{"compound": "clean NiSi(010) slab (Miller indices referred to the Pnma cell with b shortest)", "system": "surface Ni atom (bonded to 4 Si, and to O of the adsorbate; level with the adsorbate-free surface's top heavy atom) beside reacted O3 (split into O (on Si) and 2 × O (on Ni and Si)), at a coverage of 0.89/nm²", "method": "PBEsol ΔSCF on r2SCAN+rVV10 geometries", "remark": "its lab check passed, but had no case like this; the thin slab distorts; the surface is metastable, as it has a lower form; its calibration, in a metal, may not carry over; other products may be lower", "core-level Ni 2p3/2 binding energy (from the Fermi level, calibrated to one measured line) [eV]": 852.53}
{"compound": "clean NiAl(110)", "system": "surface Ni atom (bonded to 6 Al and 4 Ni, and to Al of the adsorbate; 0.2 Å below the adsorbate-free surface's top heavy atom) beside intact adsorbed AlMe2(OiPr), at a coverage of 1.08/nm²", "method": "RPBE ΔSCF on r2SCAN+rVV10 geometries", "remark": "its lab check passed, but had no case like this", "core-level Ni 2p3/2 binding energy (from the Fermi level, calibrated to one measured line) [eV]": 852.88, "core-level Ni 2p3/2 binding-energy shift (relative to the substrate's own line) [eV]": 0.01}
{"compound": "dimerized Si(100) (2×1) with a monolayer of H, one on each dimer atom", "system": "Ni atom (in C10H10Ni; bonded to 8 C) of reacted NiCp2 (inserted into a surface Si-Si bond), at a coverage of 0.85/nm²", "method": "HSE06 ΔSCF on r2SCAN+rVV10 geometries", "remark": "its lab check passed, but had no case like this; its calibration, in a metal, may not carry over; other products may be lower; less sure for a transition metal in a compound", "core-level Ni 2p3/2 binding energy (from the vacuum level of the adsorbate-free surface, calibrated to one measured line) [eV]": 858.69}